Simulation summary

Calculations on Zr-doped wurtzite AlN with Zr on 12.5% of cation sites and charge-compensating vacancies on 4.17% of cation sites (zero stress, single Al₄₀Zr₆N₄₈ SQS, lowest-energy unconstrained switching path found, 48 f.u. reversed) with r²SCAN+rVV10 yield a volume per cation site at the transition state of 22.07 Å3, an axial ratio c/a at the transition state of 1.575 and a calculated band gap (at the transition state) of 3.08 eV.

With r²SCAN+rVV10, we obtain for wurtzite ZnO with Mg on 33.3% of the cation sites ((0001) film at 0% biaxial strain, one quasi-random Zn32Mg16O48 cell, lowest unconstrained path found for polarization reversal in 48 formula units) a volume per cation site at the transition state of 23.79 Å3, an axial ratio c/a at the transition state of 1.617 and a calculated band gap (at the transition state) of 2.01 eV.

Calculations on cubic rocksalt (B1) GaN with 50% lutetium substitution on the cation sublattice (cell and ions relaxed to zero stress, single Ga₂₄Lu₂₄N₄₈ SQS cell) with r²SCAN+rVV10 yield a volume per cation site of 23.25 Å3.

With r²SCAN+rVV10, we obtain for In-doped wurtzite AlN with In on 16.7% of cation sites ((0001) layer under equibiaxial strain of +3%, one Al₄₀In₈N₄₈ special quasi-random cell, domain-wall-free polarity inversion through the h-BN-like layered structure) a volume per cation site at the transition state of 20.63 Å3, an axial ratio c/a at the transition state of 1.366 and a calculated band gap (at the transition state) of 2.78 eV.

With r²SCAN+rVV10, we obtain for Sc-doped wurtzite GaN with Sc on 8.33% of cation sites ((0001) layer under equibiaxial strain of -1%, one Ga₄₄Sc₄N₄₈ special quasi-random cell, domain-wall-free polarity inversion through the h-BN-like layered structure) a volume per cation site at the transition state of 22.46 Å3, an axial ratio c/a at the transition state of 1.623 and a calculated band gap (at the transition state) of 2.63 eV.

Calculations on polar orthorhombic (Pca21) ZrO₂ with Mg on 3.12% of the cation sites and compensating vacancies on 1.56% of the O sites ((111) film, -2% biaxial strain, one Zr₃₁MgO₆₃ SQS, lowest-barrier unconstrained switching path found, 32 f.u.) with r²SCAN+rVV10 yield a volume per cation site at the transition state of 33.46 Å3 and a calculated band gap (at the transition state) of 4.21 eV.

Calculations on wurtzite Al0.75Sc0.25N with Y on 16.7% of the cation sites ((0001) film at +3% biaxial strain, one quasi-random Al28Sc12Y8N48 cell) with r²SCAN+rVV10 yield a volume per cation site of 25.01 Å3, a c/a of 1.404, a mean u parameter of 0.4207 and an average biaxial film stress σf (compressive negative) of 6.4 GPa.

Calculations on zinc blende GaN doped with 4.17% Y on the cation sites (cell and ions relaxed to zero stress, single Ga₄₆Y₂N₄₈ SQS cell) with r²SCAN+rVV10 yield a volume per cation site of 23.10 Å3.

With r²SCAN+rVV10, we obtain for polar orthorhombic (Pca21) Hf₀.₅Zr₀.₅O₂ with La on 6.25% of the cation sites and compensating vacancies on 1.56% of the O sites ((111) growth plane, +3% biaxial strain, disorder represented by a single quasi-random Hf₁₅Zr₁₅La₂O₆₃ supercell) a volume per cation site of 35.27 Å3, an average polar anion displacement relative to the fluorite structure of 0.234 Å and an average biaxial film stress σf (compressive negative) of 7.8 GPa.

Calculations on indium-doped tetragonal ZrO₂ (space group P42/nmc) with In on 6.25% of its cation sites and compensating vacancies on 1.56% of its O sites (Zr₃₀In₂O₆₃ SQS supercell, one configuration, matched to the polar phase's (111) plane at 0% biaxial strain, own lowest-energy orientation) with r²SCAN+rVV10 yield a volume per cation site of 33.72 Å3 and an average biaxial film stress σf (compressive negative) of 0.7 GPa.

With r²SCAN+rVV10, we obtain for centrosymmetric orthorhombic (Pbcn) HfO₂ with Ce dopants on 6.25% of the metal sites (Hf₃₀Ce₂O₆₄ SQS supercell, one configuration, matched to the polar phase's (001) plane at -1% biaxial strain, own lowest-energy orientation) a volume per cation site of 36.77 Å3 and an average biaxial film stress σf (compressive negative) of 1.0 GPa.

Calculations on GaN in the flat-layer P6_3/mmc-type hexagonal structure (planarity imposed), 8.33% of cation sites occupied by Y (epitaxially strained to the (0001) plane of the wurtzite phase at 0% biaxial strain, single Ga₄₄Y₄N₄₈ SQS) with r²SCAN+rVV10 yield a volume per cation site of 23.12 Å3, a c/a of 1.582 and an average biaxial film stress σf (compressive negative) of -16.5 GPa.

Calculations on antipolar orthorhombic Hf₀.₅Zr₀.₅O₂ (space group Pbca) in which aluminum substitutes for 3.12% of the cations and fluorine for 1.56% of the anions (cell and ions relaxed to zero stress, single Zr₁₆Hf₁₅AlO₆₃F SQS cell) with r²SCAN+rVV10 yield a volume per cation site of 33.13 Å3.

With r²SCAN+rVV10, we obtain for B1-phase GaN with Mg occupying 16.7% and Si occupying 16.7% of cation sites (cell and ions relaxed to zero stress, single Ga₃₂Mg₈Si₈N₄₈ SQS cell) a volume per cation site of 18.26 Å3.

With r²SCAN+rVV10, we obtain for tetragonal (P42/nmc) ZrO2 with Al on 3.12% of the cation sites and F on 1.56% of the anion sites (stress-free, one quasi-random Zr31AlO63F cell) a volume per cation site of 33.50 Å3.

With r²SCAN+rVV10, we obtain for Pca2_1 Hf₀.₅Zr₀.₅O₂:(La,Y) with 6.25% La and 6.25% Y on the cation sublattice and 3.12% charge-compensating V_O on the O sublattice (cell and ions relaxed to zero stress, single Hf₁₄Zr₁₄La₂Y₂O₆₂ SQS cell) a volume per cation site of 34.59 Å3 and an average polar anion displacement relative to the fluorite structure of 0.232 Å.